Simulation summary

formula	symmetry	case	theory	remark	result
CuMnTe4O10	P4_2/nbc	300 K	r2SCAN+U	-	force from third-order IFCs as % of that from second-order IFCs at classical thermal displacements 16; percentage contribution of four-phonon processes to the scattering of heat-carrying phonons 17; coherence contribution to lattice thermal conductivity in percent 32
BaSi4O9	P321	-	r2SCAN	without LO-TO splitting	highest phonon wavenumber at q = 0 (without LO–TO splitting) 1075 1/cm
Tl2TiO3	Pnma	-	r2SCAN	-	highest longitudinal-optic (LO) polar mode frequency 771 1/cm
β-LiAsSe2	-	-	r2SCAN	-	average energy of the polar longitudinal-optic modes 30 meV
WTeSe	P-3m1	600 K	r2SCAN+rVV10	-	phononic part of the thermal conductivity 12 W/(m·K); lattice thermal conductivity κ_pure of isotopically pure material 13 W/(m·K); polycrystalline lattice thermal conductivity (100 nm grain size) 7.3 W/(m·K); lattice heat diffusivity 7.0 mm²/s; volumetric heat capacity at constant volume 1.77 MJ/(m³ K); C_v-weighted anharmonic phonon linewidth as % of frequency 0.61
Pd5HgAs	P4/mmm	-	r2SCAN	-	temperature coefficient of resistivity at room temperature 0.35 % per K; 77 K resistivity 1.7 μΩ cm; lowest 8 nm nanowire resistivity among the three axes at room temperature 25 μΩ cm; current-weighted electron mean free path at room temperature 16 nm; τ_Drude (300 K) 21 fs; carrier thermal conductivity at room temperature according to the Wiedemann–Franz law 79 W/(m·K)
SrMn2AsP	I4mm	at 600 K	r2SCAN	-	a-axis κ_ph within one 100 nm crystallite 1.8 W/(m·K); b-axis lattice thermal conductivity of a single 100 nm grain 1.8 W/(m·K); intragranular κ_lat along the c axis (grain size 100 nm) 0.73 W/(m·K)
YCrGeO5	Pbam	-	r2SCAN+U	-	centroid of the Y-projected phonon DOS 180 1/cm; centroid of the Cr-projected phonon DOS 340 1/cm; centroid of the Ge-projected phonon DOS 295 1/cm; centroid of the O-projected phonon DOS 478 1/cm
Tl2PbZrSe4	C2/c	hole transport	HSE06 with spin–orbit coupling	-	absolute Seebeck coefficient S(T = 900 K) at doping level N = 1e+18 cm⁻³ 469 μV K⁻¹; absolute Seebeck coefficient S(T = 900 K) at doping level N = 1e+19 cm⁻³ 300 μV K⁻¹; absolute Seebeck coefficient S(T = 900 K) at doping level N = 1e+20 cm⁻³ 137 μV K⁻¹
tetragonal hafnium(IV) oxide	-	Hf 4f7/2	HSE06	-	binding energy with respect to the top of the valence band 13.54 eV
ZnAlAsS	R3m	As 3d5/2 core level	HSE06	-	binding energy with respect to the top of the valence band 39.38 eV
magnesium monosulfide	R3m	hole transport	HSE06 with spin–orbit coupling	-	absolute Seebeck coefficient S(T = 300 K) at doping level N = 1e+18 cm⁻³ 621 μV K⁻¹; absolute Seebeck coefficient S(T = 300 K) at doping level N = 1e+19 cm⁻³ 424 μV K⁻¹; absolute Seebeck coefficient S(T = 300 K) at doping level N = 1e+20 cm⁻³ 240 μV K⁻¹; absolute Seebeck coefficient S(T = 300 K) at doping level N = 1e+21 cm⁻³ 112 μV K⁻¹
AsSe2	C2	-	r2SCAN	-	refractive index for light polarized at θ = 1° from z and φ = 0° from x 2.629; refractive index for light polarized along the b axis 3.274; refractive index n_a (E ∥ a) 3.539
BaAg2SiSe2S2	C2	-	r2SCAN and r2SCAN+rVV10	-	highest longitudinal-optic (LO) polar mode frequency 531 1/cm
CuSc5Se8	F-43m	-	r2SCAN	without LO-TO splitting	highest phonon wavenumber at q = 0 (without LO–TO splitting) 302 1/cm
LiC5H3O4N2·H2O	P1	-	r2SCAN+rVV10 and r2SCAN	-	electron Fröhlich coupling constant 3.70; electron polaron stabilization energy 309 meV; hole Fröhlich parameter α_h 5.31; average energy of the polar longitudinal-optic modes 81 meV
MgBeO2	Pna2_1	-	r2SCAN	-	piezoelectric stress coefficient e_33 maximized over crystal orientation 1.62 C/m²; longitudinal d_max 10.8 pC/N; largest shear piezoelectric strain coefficient 13.8 pC/N; abs(d_h) 1.1 pC/N; maximum longitudinal piezoelectric voltage coefficient g_33* 115 mV m/N; maximum thickness-mode electromechanical coupling coefficient k_t² 12.9 %
Sr2Bi3	Pnna	free carriers (electrons)	r2SCAN with spin–orbit coupling	The undoped crystal's own electrons and holes change the coefficient by 10 μV/K or more up to 10²¹ per cm³ at 300 K, up to 10²¹ at 600 K and up to 10²¹ at 900 K, and the second set's often at heavier doping and lower temperature too. Those values hang on the overlap, and on giving electrons and holes the same relaxation time. r2SCAN can close a real gap. HSE06 gives these bands no gap	absolute Seebeck coefficient S(T = 600 K) at doping level N = 1e+18 cm⁻³ -14 μV K⁻¹; absolute Seebeck coefficient S(T = 600 K) at doping level N = 1e+19 cm⁻³ -14 μV K⁻¹; absolute Seebeck coefficient S(T = 600 K) at doping level N = 1e+20 cm⁻³ -14 μV K⁻¹; absolute Seebeck coefficient S(T = 600 K) at doping level N = 1e+21 cm⁻³ -11 μV K⁻¹
CoInF6	P-1	-	r2SCAN+U	-	largest phonon frequency in the Brillouin zone 632 1/cm; maximum ω_LO(Γ) 632 1/cm; average phonon frequency 276 1/cm; Debye temperature from the mean lattice vibrational frequency 529 K; max. phononic bandgap width 21 1/cm; vibrational zero-point energy 51.3 meV per atom
Ni2MnGeO6	R3	at 300 K	r2SCAN+U	-	κ_ph ∥ a 17 W/(m·K); κ_lat (b axis) 17 W/(m·K); LTC along the c-axis 17 W/(m·K)
AgCrZrS4	Imma	600 K	r2SCAN	-	a-axis κ_ph within one 100 nm crystallite 1.1 W/(m·K); b-axis lattice thermal conductivity of a single 100 nm grain 1.2 W/(m·K); intragranular κ_lat along the c axis (grain size 100 nm) 0.70 W/(m·K)
Pt5InAs	P4/mmm	free carriers (electrons)	HSE06 with spin–orbit coupling	-	absolute Seebeck coefficient S(T = 600 K) at doping level N = 1e+18 cm⁻³ -4 μV K⁻¹; absolute Seebeck coefficient S(T = 600 K) at doping level N = 1e+19 cm⁻³ -4 μV K⁻¹; absolute Seebeck coefficient S(T = 600 K) at doping level N = 1e+20 cm⁻³ -4 μV K⁻¹; absolute Seebeck coefficient S(T = 600 K) at doping level N = 1e+21 cm⁻³ -11 μV K⁻¹
Ba5Si8O21	C2/c	free carriers (electrons)	HSE06	-	max. power factor/τ (T = 300 K) 2.8 ×10¹⁰ W/(m K² s); max. power factor/τ (T = 600 K) 7.1 ×10¹⁰ W/(m K² s); max. power factor/τ (T = 900 K) 11 ×10¹⁰ W/(m K² s)
Cd2SnGeP4	I-4	-	r2SCAN	signs depend on the cell's orientation	Pockels coefficient r63 -4.09 pm/V; Pockels coefficient r41 -4.00 pm/V; Pockels coefficient r51 0.54 pm/V; Pockels coefficient r13 0.49 pm/V